Compound; System; Method; Remark; Em (long-range, from the deepest site), q = +1 [eV]
H at an interstitial site in low-density amorphous InGaZnO₄, ρ = 5.53 g cm⁻³; 168-atom sample no. 7; HSE06 (relaxed in HSE06); "a learned potential made the glass; the activation energy is too high, to judge by measurements"; 1.28